First-principles data

* Ge3 Pt8 Si1 (space group I4/mmm, No. 139): PBE (remark: doubtful: it includes the strain energy of another functional's geometry) enthalpy of formation -0.35 eV per atom
* NbC (niobium carbide) (space group P63/mmc, No. 194), (10-10) face, thickness t = 21.6 Å: PBE DOS within ~0.2 eV of EF 0.479 states/eV per atom
* As1 Li4 P3 Zn4 (space group P-43m, No. 215), Ag dopant on a Zn site, 1/8 substitution: r2SCAN (remark: doubtful: it includes the strain energy of another functional's geometry) substitution energy 1.16 eV
* Bi1 Mn1 Sb1 Te4 (space group R3m, No. 160), two-dimensional crystal, 1L: PBE+D3(BJ) E_vac − E_VBM 4.46 eV
* α-quartz germanium dioxide, (0001) face, thickness t = 7.7 Å: PBEsol EA 5.76 eV
* Ge2 N8 Si3 Sn1 (space group Pm, No. 6), Bi dopant on a Si site (site 1 of 3), 1/6 substitution: PBE (remark: doubtful) total magnetic moment per cell 0.500 Bohr magnetons, maximum local spin moment 0.083 Bohr magnetons
* Al1 N1 Zr2 (space group P63/mmc, No. 194): PBEsol cell volume per atom 16.1 Å^3/atom
* As1 P1 Sn1 Zn1 (space group P3m1, No. 156), neutral Sn vacancy, 36-atom supercell: HSE06 (remark: doubtful) total magnetic moment per cell 0.000 Bohr magnetons, maximum local spin moment 0.001 Bohr magnetons
* Ge2 Se2 Sn1 Te1 (space group P3m1, No. 156): optB88-vdW electron effective mass 0.29 mₑ
* ZrWTe8 (space group P422): SCAN DOS within ~0.4 eV of EF 0.300 states/eV per atom
* HfMoSi (space group Pnma), (001) surface, 8.1 Å film: PBEsol mean nearest-neighbour (NN) spacing 2.564 angstrom, film thickness (nucleus to nucleus) 6.454 angstrom, min. internuclear distance 2.481 angstrom
* Hf2CSn MAX phase: PBEsol DOS within ~0.4 eV of EF 0.345 states/eV per atom